DFT results

sinoite (Si2ON2), Mn interstitial defect | HSE06 | nearest-neighbor Mn-O distance (charge state +2) 2.18 Å | nearest-neighbor Mn-O distance (charge state +1) 2.16 Å | nearest-neighbor Mn-O distance (charge state -1) 2.33 Å | nearest-neighbor Mn-N distance (charge state -3) 2.02 Å
ZnInGaO4 (R3m), Mn on Ga's site | r²SCAN | nearest-neighbor Mn-O distance (charge state +2) 1.76 Å | Mn off-site displacement, q = +2 0.03 Å | nearest-neighbor Mn-O distance (charge state +1) 1.83 Å | Mn off-site displacement, q = +1 0.05 Å | nearest-neighbor Mn-O distance (charge state 0) 1.91 Å | Mn off-site displacement, q = 0 0.00 Å